orthorhombic scandium vanadate (Cmcm, #63) by GAM (remark: doubtful) → reciprocal of the direction-averaged inverse hole effective mass 2.442 m0
orthorhombic MgCd3Te2S2 (Fmm2, #42) by AM05 → reciprocal of the direction-averaged inverse hole effective mass 0.279 m0, Hill shear modulus 14.91 GPa, isotropic Young's modulus in the Voigt–Reuss–Hill (VRH) scheme 40.38 GPa, highest Γ-point phonon frequency of the simulation cell 314.2 cm-1, energy of mixing ΔE_mix (reference states: MgCd3Te4 and MgCd3S4, both in space group I-42m) 39.84 meV per atom, ν (Hill average) 0.353
monoclinic ScInCl4Br2 (C2, #5) by rVV10 (remark: doubtful) → reciprocal of the direction-averaged inverse hole effective mass 1.145 m0
trigonal Hg2Cd2S3Se (P3m1, #156) by r2SCAN → reciprocal of the direction-averaged inverse hole effective mass 0.155 m0
tetragonal Cd4BeSeTe4 (I-4m2, #119) by r2SCAN → reciprocal of the direction-averaged inverse hole effective mass 0.249 m0
monoclinic Ag2Sc2SSe3 (C2, #5) by HISS (remark: doubtful) → reciprocal of the direction-averaged inverse hole effective mass 1.492 m0
monoclinic SnPtO4 (P2/m, #10) by PBEsol → reciprocal of the direction-averaged inverse hole effective mass 1.877 m0, Hill shear modulus 90.46 GPa, isotropic Young's modulus in the Voigt–Reuss–Hill (VRH) scheme 234.9 GPa, ν (Hill average) 0.298, polycrystalline longitudinal sound velocity 5.872 km s⁻¹
tetragonal Ga4AsP2Sb (I-4, #82) by r2SCAN → reciprocal of the direction-averaged inverse hole effective mass 0.207 m0, energy of mixing ΔE_mix (reference states: Ga4P3Sb and Ga4As3Sb, both in space group I-42m) -2.841 meV per atom
triclinic Hg2SbI2 (P-1, #2) by r2SCAN+D3(BJ) → reciprocal of the direction-averaged inverse hole effective mass 0.668 m0
rhombohedral In2Ga5As7 (R3m, #160) by r2SCAN → reciprocal of the direction-averaged inverse hole effective mass 0.085 m0
tetragonal Ag2CuVTe4 (P-42m, #111) by OFR2 → reciprocal of the direction-averaged inverse hole effective mass 0.547 m0
tetragonal Fr2AgYBr2Cl4 (I4/mmm, #139) by TM → reciprocal of the direction-averaged inverse hole effective mass 0.818 m0